K4 S1 Se1 in P4/mmm, No. 123; DFT-r2SCAN; theoretical band-gap energy: 2.62 eV